Simulation summary

compound  symmetry  system  theory  remark  surface energy per unit area [J/m2]
KGaSb4  #62  (102) facet  r²SCAN+rVV10  perhaps lowered by a distortion  0.57
L21 Ni2ZrAl  -  (331) facet, non-spin-polarized  DFT (r2SCAN)  -  2.00